First-principles data

Compound & Symmetry & Case & Functional & Remark & Result \\
\hline
LuNiGa5 intermetallic & P4/mmm & +4.5% biaxial strain parallel to (001) & r2SCAN+SOC & - & density of electronic states g(E) within roughly 0.2 eV on either side of the Fermi level 0.373 states/eV per atom; strain energy 33.09 meV per atom; mean biaxial stress (tension positive) 6.616 GPa \\
MnFe2Ni intermetallic & P4/mmm & -1.6% biaxial strain parallel to (001) & DFT-PBEsol & doubtful & density of electronic states g(E) within roughly 0.2 eV on either side of the Fermi level 1.073 states/eV per atom; average Fermi velocity 3.150 10⁵ m/s; DOS spin polarization near EF 4.81 %; largest single-site spin moment (m_max) 1.746 μB; strain energy 5.691 meV per atom; mean biaxial stress (tension positive) -5.838 GPa \\
indium gallium titanium phosphide InGa2TiP4 & P-42m & using the InGa2AlP4 cell parameters & HLE17 & - & density of electronic states g(E) within roughly 0.2 eV on either side of the Fermi level 0.109 states/eV per atom; DOS spin polarization near EF 100 %; largest single-site spin moment (m_max) 0.966 μB \\
HfZr3Sb2P2 & P3m1 & -0.5% biaxial strain parallel to (10-10) & DFT-r2SCAN & - & density of electronic states g(E) within roughly 0.2 eV on either side of the Fermi level 0.240 states/eV per atom; strain energy 0.689 meV per atom; mean biaxial stress (tension positive) -1.085 GPa \\
TaMnPd6 intermetallic & P4/mmm & - & DFT (LDA) & - & density of electronic states g(E) within roughly 0.2 eV on either side of the Fermi level 0.306 states/eV per atom; DOS spin polarization near EF 34.96 %; largest single-site spin moment (m_max) 3.729 μB; spin-orbit-induced magnetic anisotropy energy (positive for an easy axis) -0.002 meV per atom; MAE per unit volume (positive for easy-axis anisotropy) -0.023 MJ/m³; orbital magnetic moment μL of the most magnetic species 0.031 μB \\
TaMoPt4 & Pmmm & - & DFT-r2SCAN & - & density of electronic states g(E) within roughly 0.2 eV on either side of the Fermi level 0.549 states/eV per atom \\
zirconium germanide Zr2Ge & P4/nmm & - & DFT-PBEsol & - & density of electronic states g(E) within roughly 0.2 eV on either side of the Fermi level 0.607 states/eV per atom; VRH shear modulus G 62.27 GPa; VRH-averaged elastic modulus E 160.3 GPa; elastic stiffness coefficient c11 168.1 GPa; elastic stiffness coefficient c12 120.0 GPa; elastic stiffness coefficient c13 70.40 GPa \\
CaPt2AlGa intermetallic & P4/nmm & - & MS-B86bl & - & density of electronic states g(E) within roughly 0.2 eV on either side of the Fermi level 0.398 states/eV per atom \\
scandium dioxide & P4_2/mnm & - & vdW-DF2 & - & density of electronic states g(E) within roughly 0.2 eV on either side of the Fermi level 1.396 states/eV per atom; ΔE relative to C2/m 280.4 meV per atom \\
RuO2 & P42/mnm & +1% biaxial strain in the (110) plane & MS-B86bl & - & density of electronic states g(E) within roughly 0.2 eV on either side of the Fermi level 0.494 states/eV per atom; strain energy 3.824 meV per atom; mean biaxial stress (tension positive) 6.229 GPa \\
Mn2CoS2O4 & Cm & +1.6% strain along the [010] axis, no transverse cell relaxation & rev-vdW-DF2 & - & density of electronic states g(E) within roughly 0.2 eV on either side of the Fermi level 0.393 states/eV per atom; DOS spin polarization near EF 72.90 %; largest single-site spin moment (m_max) 2.785 μB \\
barium rhodium phosphide BaRh2P2 & I4/mmm & - & DFT-r2SCAN & - & density of electronic states g(E) within roughly 0.2 eV on either side of the Fermi level 0.667 states/eV per atom \\
SmOF & R-3m & - & SOGGA & - & density of electronic states g(E) within roughly 0.2 eV on either side of the Fermi level 2.140 states/eV per atom; DOS spin polarization near EF 100 %; largest single-site spin moment (m_max) 4.997 μB \\
Ti5WNi4 & P4/mmm & - & DFT-PBEsol & - & density of electronic states g(E) within roughly 0.2 eV on either side of the Fermi level 1.218 states/eV per atom \\
NbIr2 intermetallic & C2/m & using the CrIr2 cell parameters & DFT-HSE06 & - & density of electronic states g(E) within roughly 0.2 eV on either side of the Fermi level 0.614 states/eV per atom \\
1T-tantalum(IV) telluride & P-3m1 & - & rVV10 & - & density of electronic states g(E) within roughly 0.2 eV on either side of the Fermi level 0.641 states/eV per atom; average Fermi velocity 4.809 10⁵ m/s \\
MgMnAu2 intermetallic & Fm-3m & - & DFT-PBEsol & - & density of electronic states g(E) within roughly 0.2 eV on either side of the Fermi level 0.440 states/eV per atom; average Fermi velocity 8.053 10⁵ m/s; DOS spin polarization near EF -33.79 %; largest single-site spin moment (m_max) 3.828 μB \\
cubic tantalum(IV) carbide & - & -1.2% biaxial strain parallel to (111) & rev-vdW-DF2 & - & density of electronic states g(E) within roughly 0.2 eV on either side of the Fermi level 0.298 states/eV per atom; average Fermi velocity 9.949 10⁵ m/s; strain energy 6.694 meV per atom; mean biaxial stress (tension positive) -8.261 GPa \\
rutile tungsten(IV) oxide & P4_2/mnm & - & TM & doubtful & density of electronic states g(E) within roughly 0.2 eV on either side of the Fermi level 0.281 states/eV per atom \\
uranium copper phosphide UCuP2 & I4/mmm & - & OFR2 & - & density of electronic states g(E) within roughly 0.2 eV on either side of the Fermi level 1.019 states/eV per atom; DOS spin polarization near EF 63.70 %; largest single-site spin moment (m_max) 1.662 μB \\
TaCoCu2 intermetallic & Pmmn & - & DFT-PBEsol & - & density of electronic states g(E) within roughly 0.2 eV on either side of the Fermi level 0.471 states/eV per atom \\
palladium indium fluoride PdInF6 & P-1 & under uniaxial strain of -2.4% in the [100] direction & DFT-PBEsol & doubtful: the average over energy may be far from the value at the Fermi level itself, and can even change the other way & density of electronic states g(E) within roughly 0.2 eV on either side of the Fermi level 0.591 states/eV per atom \\
Ti4PdCu intermetallic & P4/mmm & - & BLYP & - & density of electronic states g(E) within roughly 0.2 eV on either side of the Fermi level 0.593 states/eV per atom \\
titanium ruthenium aluminum carbide Ti4RuAlC2 & P-6m2 & - & SCAN & - & density of electronic states g(E) within roughly 0.2 eV on either side of the Fermi level 0.632 states/eV per atom \\